hybrid DFT (HSE06) predicts that neutral indium on the aluminum site in orthorhombic In₂Al₂NP₃ (space group Pmm2) (32-atom supercell, elemental reference states) (remark: doubtful: it includes the strain energy of another functional's geometry) has a formation energy of 1.30 eV.

hybrid DFT (HSE06) gives substitutional niobium on the titanium site (site 2 of 2) in orthorhombic TiTaRu₂ (space group Cmmm) (1/6 substitution) a N(E) within ~0.4 eV of EF of 0.616 states/eV per atom.

hybrid DFT (HSE06) gives the (100) surface plane of orthorhombic Zr₃GaO (space group Cmcm) (film thickness 6.9 Å) a calculated energy band gap of 0.00 eV.

hybrid DFT (HSE06) predicts that substitutional germanium on the gallium site in tetragonal Ga₂SiS (space group I4̄2d) (1/20 substitution) has a calculated maximum gap around the Fermi energy of 0.843 eV, a calculated HOMO-LUMO gap of 0.667 eV, a net magnetic moment of the simulation cell (spin only) of 1 Bohr magnetons and a largest atomic spin magnetic moment of 0.218 Bohr magnetons.

SevenNet-l3i5 (machine-learned potential) gives tetragonal Cs₂AlH₄F (space group P4/mmm) a Hill shear modulus of 9.98 GPa, a Hill Young's modulus EH of 24.35 GPa, a single-crystal elastic constant C11 of 21.13 GPa, a single-crystal elastic constant C12 of 1.32 GPa, a single-crystal elastic constant C13 of 12.95 GPa and a single-crystal elastic constant C33 of 63.66 GPa.

DFT (r2SCAN) gives Ga3BP4 (space group Pmm2) a transverse wave speed cT in a polycrystalline solid of 4.200 km s⁻¹ and a θD from elastic constants of 529.1 K.

optB88-vdW predicts that rhombohedral SrZnC₂O₆ (space group R3̄) has a calculated maximum gap around the Fermi energy of 4.101 eV and a calculated HOMO-LUMO gap of 4.101 eV.

hybrid DFT (HSE06) predicts that a sheet of Cu2CrSe4 (space group I-42m) (2 layers) has a calculated direct gap Eg,dir of 1.206 eV.

MACE-MPA-0 (machine-learned potential) predicts that orthorhombic KPdH (space group Cmcm) (remark: without LO-TO splitting) has a highest optical phonon frequency at Γ of 1399 cm-1.

hybrid DFT (HSE06) predicts that substitutional molybdenum on the niobium site in hexagonal NbAu₂ (space group P6/mmm) (1/9 substitution) has a N(E) within ~0.4 eV of EF of 0.297 states/eV per atom.

DFT (PBEsol) predicts that rhombohedral Ba₂PtPdGa₆ (space group R3̄m) has a N(E) within ~0.4 eV of EF of 0.296 states/eV per atom.

CAM-B3LYP gives substitutional bismuth on the selenium site (site 2 of 2) in orthorhombic selenium dioxide (space group Pmc2₁) (1/8 substitution) (remark: doubtful) a calculated maximum gap around the Fermi energy of 5.216 eV.

hybrid DFT (HSE06) predicts that cubic Be₃CuS₄ (space group P4̄3m) has a calculated energy band gap of 0.00 eV.

PET-OMat-S (machine-learned potential) gives monoclinic Mg₂YGa₄ (space group C2/c) a mean atomic volume of 20.1 Å³ per atom.

DFT (PBEsol) predicts that the (112̄0) surface plane of rhombohedral HgMgTe₂ (space group R3m) (film thickness 9.2 Å) has an electron affinity of 4.08 eV.

r2SCAN+rVV10 gives a neutral Se vacancy (next to 2 Mn and 1 Sn) in MnSnSe4 (space group C2/m) (36-atom cell) a N(E) within ~0.4 eV of EF of 0.205 states/eV per atom, a spin polarisation in the vicinity of the Fermi level of 53.50 %, a net magnetic moment of the simulation cell (spin only) of 19.47 Bohr magnetons and a largest atomic spin magnetic moment of 3.805 Bohr magnetons.

r2SCAN+D3(BJ) gives a neutral Se vacancy (site 1 of 4) in Pt2SSe2Te (space group Pm) (24-atom cell) an average outward movement of the atoms coordinating the defect site of 0.012 Å and a maximum displacement of a host atom from its unrelaxed position of 0.086 Å.

AM05 gives substitutional tellurium on the chlorine site (site 3 of 4) in triclinic SrCl₄ (space group P1̄) (1/24 substitution) a net magnetic moment of the simulation cell (spin only) of 1 Bohr magnetons and a largest atomic spin magnetic moment of 0.444 Bohr magnetons.

r2SCAN-L predicts that a neutral sulfur interstitial in triclinic Zn₆S₅Se (space group P1) (36-atom supercell, elemental reference states) (remark: doubtful: it includes the strain energy of another functional's geometry) has a formation energy of 2.21 eV.

DFT (PBEsol) gives tetragonal Au₂Al (space group I4₁/amd) a N(E) within ~0.4 eV of EF of 0.305 states/eV per atom.

DFT (r2SCAN) predicts that orthorhombic RbGa₂F₇ (space group Cmmm) (remark: doubtful) has an orientationally averaged effective hole mass (harmonic average) of 3.872 m₀.

DFT (PBEsol) predicts that a neutral polonium vacancy in beta-polonium (32 atoms per supercell) has an average outward movement of the atoms coordinating the defect site of 0.019 Å and a maximum displacement of a host atom from its unrelaxed position of 0.046 Å.

HISS gives the (100) surface of MgPtPd4 (space group Cmmm) (5.9 Å film) a N(E) within ~0.2 eV of EF of 0.461 states/eV per atom.

hybrid DFT (HSE06) predicts that the (11-20) surface of Cd3HgZnS5 (space group R3m) (8.1 Å film) has an electron affinity of 4.07 eV.